Compound; Symmetry; Case; Theory; K0 [GPa]; observed
Ag2HgSiO4; Pc; -; SevenNet-l3i5 (machine-learned potential); 75; -
Sc2GaN3; I4/mmm; -; PBE; 193; -
tetragonal ZrSiN₂; P4/mmm, #123; -; PBEsol; 205; -
TiHf2NbO8; Cmmm; -; MACE-MPA-0 (machine-learned potential); 197; -
tetragonal CaMgSi; P4/nmm, #129; -; PET-OMAD-S (machine-learned potential); 49; -
trigonal WNbAl₁₀; P312, #149; -; SevenNet-l3i5 (machine-learned potential); 119; -
Au3In2Sn; C2/m; -; PET-OMat-S (machine-learned potential); 46; -
rock-salt AgCl; -; -; PET-OMat-S (machine-learned potential); 42; bulk modulus = 43.4 GPa (295 K, derived from single-crystal elastic constants)
orthorhombic GaInAsSb; Pmm2, #25; -; PET-MAD-S 1.6 (machine-learned potential); 51; -
KBiSn2O6; C2/m; -; PBE; 79; -
Cs; Im-3m; -; r²SCAN; 2; bulk modulus = 2 GPa (measurement temperature between 1 and 300 K)
monoclinic P₄O₃S₃; C2, #5; -; PBE+D3(BJ); 21; -
tetragonal AuCuIn₄; I422, #97; -; PET-OMat-S (machine-learned potential); 61; -
monoclinic Sn₂TiGeS₄Se₄; C2, #5; -; PET-OMAD-S (machine-learned potential); 15; -
TiNbCN; P-6m2; -; PET-MAD-S 1.6 (machine-learned potential); 198; -
cubic MoZn₃; Pm3̄m, #221; with the lattice vectors of TiZn₃; r²SCAN; 126; -
cubic RbNbF₃; Pm3̄m, #221; -; MACE-MPA-0 (machine-learned potential); 70; -
trigonal HfSSe; P3̄m1, #164; -; PBE+D3(BJ); 38; -
monoclinic Mo₄S₃Se₃Te₂; Pm, #6; -; PET-MAD-S 1.6+D3(BJ) (machine-learned potential); 45; -
c-BP; -; -; PBE; 162; bulk modulus = 173 GPa
α-Sn; Fd-3m; -; GFN1-xTB (tight binding); 59; bulk modulus = 42.6 GPa (α (diamond cubic))
γ′-Co₄N; -; -; PBEsol; 253; -
Sc2AsN; Cm; -; PET-OMAD-S (machine-learned potential); 92; -
monoclinic Li₆S₂HI; C2, #5; -; MACE-MPA-0 (machine-learned potential); 27; -